First-principles data

Q: What does r²SCAN give for NaSc2AsS2 (space group R-3m)?
A: The modulus of rigidity (G) is 39 GPa and the E is 97 GPa.

Q: What does r²SCAN give for Pa2PbC (space group P63/mmc)?
A: The modulus of rigidity (G) is 48 GPa and the E is 123 GPa.

Q: What does r²SCAN give for Ti3Pd2CdO (space group Fd-3m)?
A: The modulus of rigidity (G) is 51 GPa and the E is 139 GPa.

Task: estimate the r2SCAN+rVV10 result for K2NaSbS4 (space group I-42m).
Answer: modulus of rigidity (G) 9.2 GPa and E 24.3 GPa

Task: estimate the r2SCAN+rVV10 result for SrSe3 (space group Pca2_1).
Answer: modulus of rigidity (G) 12 GPa and E 33 GPa

Q: What does r2SCAN+U give for ZnMn3O4 (space group I-42m)?
A: The modulus of rigidity (G) is 29 GPa and the E is 80 GPa.

Task: estimate the r2SCAN+rVV10 result for LiY3MgAs4 (space group R3m).
Answer: modulus of rigidity (G) 53 GPa and E 128 GPa

Task: estimate the r²SCAN result for gadolinium oxide (Gd2O3) (space group C2/m).
Answer: modulus of rigidity (G) 57 GPa and E 151 GPa
In the lab, Gd2O3 (Ia-3) shows a Young's modulus of 124 GPa (293 K). In the lab, Gd2O3 (monoclinic, C2/m) shows a shear modulus of 58 GPa (polycrystal, 293 K, zero porosity, read from graph).